Task: estimate the PBEsol on HSE06 geometries result for Mg$_{\mathrm{Si}}$-H$_{\mathrm{i}}$ in quartz (silicon dioxide) [P3$_2$21] (charge 0, spin 1/2, about C1 symmetry, nucleus: O with 1 Si at 1.61 Å and 1 Mg at 1.89 Å, with the most spin).
Answer: a$_{iso}$(¹⁷O) -13.8 MHz, electron–nuclear dipolar coupling constant T for ¹⁷O (A∥ = A$_{iso}$ + 2T) -61.2 MHz, oxygen-17 quadrupole coupling constant (QCC) -5.74 MHz and spin density integrated over the atom's Voronoi cell 0.409 electrons

Task: estimate the HSE06 result for normal Hf-O bond near the interface of a-HfO$_2$ on a-In$_2$O$_3$ (2.0 Å into the amorphous HfO2 from interface 1, total charge 0, reaction: Hf-O + H2 → Hf-H + H-O) (remark: one path at one site in one model; an end point may not be fully relaxed; more than one step, with one saddle converged; not checked against measurements).
Answer: activation barrier in the forward direction 1.15 eV

Task: estimate the transition-state theory on rev-vdW-DF2//r²SCAN+rVV10 result for MoO2Cl2 adsorbed on clean Ru(10-10) surface (0.92 nm² surface unit cell, gas-phase pressure of 10 Pa) (remark: this method missed its lab check on desorption; its electronic state is in doubt; r2SCAN+rVV10's magnetism here may be an artefact).
Answer: base-10 logarithm of the equilibrium fractional coverage of the intact adsorbate at 250 °C, without reactions 0.0

Task: estimate the HSE06+rVV10 on r²SCAN+rVV10 geometries result for single Ta atom on freestanding pristine monolayer GaS (adsorption geometry, 64-atom sheet under periodic boundary conditions).
Answer: HOMO energy referenced to vacuum at the atom-bearing face -5.40 eV and lowest unoccupied eigenvalue aligned to the electrostatic vacuum potential on the atom's side -3.81 eV

Q: What does r²SCAN+rVV10 give for H2S adsorbed on β-Si3N4(0001) with 6.0 Si-H and 6.0 NH per nm² (coverage 0.67 per nm², intact)?
A: The net Bader charge of the adsorbate is 0.02 e and the adsorption-induced vacuum level shift is -0.12 eV.

Task: estimate the HSE06 (partly with r²SCAN force constants) + T-matrix and Boltzmann transport result for the Zn$_{\mathrm{In}}$ defect in wurtzite indium(III) nitride (defect charge -1, conc. 1E20 cm-3, w/o free-carrier scattering, directional avg.) (remark: the same calculation in r2SCAN missed its lab check on dopants that give free carriers; the defect's scattering is probably a little low).
Answer: phonon thermal conductivity at 200 K 150 W m-1 K-1, phonon thermal conductivity at 400 K 72.2 W m-1 K-1 and phonon thermal conductivity at 600 K 46.5 W m-1 K-1

Task: estimate the PBEsol result for polar orthorhombic (Pca21) ZrO2 ((111) film at -2% biaxial strain, uniform polarization reversal with the polar and spacer layers swapping roles) (remark: not checked against measurements).
Answer: switching barrier E$_b$ 32.5 meV per formula unit and ferroelectric polarization P$_s$ along c, half of the total reversal 2P_s 58.6 μC cm⁻²

Task: estimate the a collision-limit estimate on PBE0-D3(BJ) result for the gas-phase reaction [V(OH)4]2 → 2 V(OH)4 (remark: not checked against measurements; a ground state's spin is unsure).
Answer: log10 k$_∞$ (s⁻¹), upper bound, 200 °C 10.8 and log10 k$_∞$ (s⁻¹), upper bound, 300 °C 12.5

Task: estimate the RPBE-D3//r²SCAN+rVV10 result for NMe3 adsorbed on bare α-Al2O3(0001) (0.73 intact molecules per nm²).
Answer: adsorption energy (negative if bound) -2.08 eV

Task: estimate the PBEsol result for Zr-substituted perovskite BaTiO$_3$ (3 Zr on Ti sites per 8 formula units) (one special quasirandom structure, stress-free) (remark: not checked against measurements).
Answer: energy with respect to 0.625 BaTiO$_3$ + 0.375 BaZrO$_3$ in their perovskite phases 33.1 meV per formula unit

Task: estimate the optB88-vdW on rev-vdW-DF2 geometries result for an ordered monolayer of the thiol C10H5F17S (R-SH → RS* + ½ H2, R = 1H,1H,2H,2H-perfluorodecyl) on bare Au(111) surface (coverage 2.75 molecules nm⁻², 1 per surface cell) (remark: not checked against measurements; without the metal adatoms that real thiolates bind; without the herringbone reconstruction).
Answer: average reaction energy per adsorbate (uncoated surface and gas as reference, negative = favourable) -1.70 eV

Q: What does HSE06 give for a Ge vacancy near the interface of pseudomorphic Si0.5Ge0.5 on Si(001) (2.1 Å into the Si0.5Ge0.5 from interface 1, at a site bonded to 2 Ge + 2 Si) (remark: one site in one model)?
A: The net spin moment of the cell at charge 0 is 0.00 μB and the shortest Si···Si separation across the vacancy, charge state 0 is 2.82 Å.

Q: What does HSE06 give for the Cl$_{\mathrm{Se}}$ defect in alpha-arsenic selenide (occupying 4e with 2 As neighbours at an average 2.41 Å) (remark: this method missed its lab check on levels)?
A: The E$_{ZPL}$ (hole capture, initial charge 0) is 1.08 eV, the relaxation energy for hole capture in charge state 0 is 0.53 eV, the avg. phonon energy (h⁺ capture at q = 0) is 12 meV, the lower-bound estimate of the Huang–Rhys parameter S for hole trapping in charge state 0 is 43.1, the ΔE$_b$ (classical, nonradiative hole capture, q = 0) is 0.14 eV and the peak photon energy emitted if hole capture by the 0 charge state is radiative is 0.55 eV.

Q: What does ωB97M-V//ωB97X-D3(BJ) give for the F-loss channel forming SiFI⁻ in DEA to gaseous SiF$_2$I (remark: not checked against measurements)?
A: The thermochemical onset at 0 K is 3.43 eV.

Task: estimate the B2GP-PLYP-D3(BJ)//ωB97X-D3(BJ) result for the reaction Y(NH$_2$)$_2$(g) + e⁻ → Y(NH$_2$)⁺(g) + NH$_2$⁻(g) + e⁻ (remark: not checked against measurements).
Answer: thermochemical onset at 0 K 9.01 eV

Task: estimate the PBEsol (partly with r²SCAN force constants) + T-matrix and Boltzmann transport result for Fe on Sn's site in rutile SnO2 [P42/mnm] (charge +1, 3 unpaired electrons, no free-carrier scattering, 1e20 defects/cm³) (remark: the same calculation in r2SCAN missed its lab check on dopants that give free carriers; the defect's scattering is probably a little low; leaves out scattering by the defect's spin or reorientation; the change in the bonds probably reaches beyond the atoms calculated; sensitive to a small gap between the defect's levels).
Answer: mean defect-induced phonon scattering rate at 1.5 THz 0.74 ns⁻¹, mean defect-induced phonon scattering rate at 2 THz 3.0 ns⁻¹, mean defect-induced phonon scattering rate at 3 THz 46 ns⁻¹, mean defect-induced phonon scattering rate at 4 THz 44 ns⁻¹, mean defect-induced phonon scattering rate at 6 THz 78 ns⁻¹ and mean defect-induced phonon scattering rate at 8 THz 130 ns⁻¹

Task: estimate the LDA result for rutile TiO2 with 1 Al for Ti and 1 F for O in 8 formula units (lowest arrangement found, (101) film clamped to the lattice of MoO2, space group P1, the ideal rutile cell's axes, single domain at 0 K and fixed strain) (remark: the same calculation in r2SCAN+rVV10 missed its lab check; a very soft mode makes the permittivity uncertain normal to the film; functionals disagree on how polar it is; for one orientation of the dopants; the cell is polar, so this may be a frozen ferroelectric's response; undoped rutile TiO2 comes out much too soft).
Answer: smallest eigenvalue of the static dielectric tensor 74.8, median eigenvalue of the static permittivity tensor ε$_s$ 355 and maximum principal static relative permittivity 425

Task: estimate the r²SCAN-D4/SMD//B3LYP-D4 with no outer waters result for the aqueous conversion of [WO2(HPO4)(H2PO4)(OH)(H2O)]²⁻ (distorted octahedral, singlet, ligand bound by 2 phosphoryl O, protonated at phosphoryl O ×3) to [WO2(H2PO4)(PO4)(H2O)]²⁻ (octahedral, singlet, ligand bound by 3 phosphoryl O, protonated at phosphoryl O ×2) (balanced by liquid water; ligand, in any protonation state: phosphate) (remark: not checked against measurements).
Answer: standard Gibbs energy change at 25 °C 19.0 kJ mol⁻¹

Task: estimate the r²SCAN result for the 180° domain wall on (31-40) in wurtzite GaN (an IDB* with a kink every 3½ cells, whose step moves those kinks, at +3% biaxial strain across the polar axis) (remark: not checked against measurements).
Answer: domain wall formation energy per unit area 298.5 mJ/m², areal energy barrier for rigid domain-wall motion by one step 123.8 mJ/m² and ΔP across the domain wall 246.3 μC cm⁻²

Task: estimate the PBEsol on HSE06 geometries result for the model's 6 O atoms bonded to two Zn and one Ga in the amorphous InGa3Zn2O8 in a stack of a-Al$_2$O$_3$/a-InGa$_3$Zn$_2$O$_8$ stack (remark: atoms' shifts narrowly missed their lab check; one small model of the interface).
Answer: mean O 1s chemical shift (initial state) from the average binding energy in the bulk-like region of the amorphous InGa$_3$Zn$_2$O$_8$ -0.15 eV, lowest initial-state contribution to the oxygen 1s chemical shift from the mean peak position inside the amorphous InGa$_3$Zn$_2$O$_8$ -0.56 eV and max initial-state ΔE$_B$(O 1s) relative to the average E$_B$ inside the amorphous InGa$_3$Zn$_2$O$_8$ 0.48 eV

Task: estimate the PBE0-D3(BJ)//ωB97X-D3(BJ) result for the gas-phase ion-pair formation e⁻ + TiF4(NCMe) → TiF3(NCMe)⁺ + F⁻ + e⁻ (NCMe: acetonitrile) (remark: not checked against measurements).
Answer: thermochemical onset at 0 K 8.84 eV

Task: estimate the r²SCAN+rVV10 result for the reaction Si-O + CH3OH → Si-OCH3 + H-O of one molecule with one Si-O bond in organosilica glass (SiCOH) with Si:CH3 = 3:2 (model composition Si$_{27}$C$_{18}$O$_{45}$H$_{54}$) (prior to gas exposure, at one typical 1.62 Å bond between the Si to be attacked (bound to 4 O) and the leaving O (bound to 2 Si, bond angle 139°)) (remark: the glass is a bond-switching model).
Answer: atoms-in-molecules (AIM) charge on the Si undergoing attack 3.26 e and Bader charge of the leaving oxygen -1.65 e

Q: What does r²SCAN + transition-state theory with a kT/h prefactor give for silicon dangling bond with two N neighbors and one O neighbor, near the interface between Si(001) and Si$_4$O$_5$N$_2$ (1.9 Å into the amorphous Si4O5N2 from interface 1, total charge +1, reaction: Si-H + H on an anion → bare Si + H2) (remark: one path at one site in one model; the bonds that change differ from those named; not checked against measurements)?
A: The log10(k$_{reverse}$ [s⁻¹]) at 125 °C, incl. ZPE is 0.2 and the log10(k$_{reverse}$ [s⁻¹]) at 400 °C, incl. ZPE is 5.6.

Q: What does ωB97M-V//ωB97X-D3(BJ) give for the gas-phase dissociation GaMeEt⁺ → GaMe⁺ + C2H5 (remark: not checked against measurements)?
A: The reaction energy for dissociation at 0 K is 3.15 eV.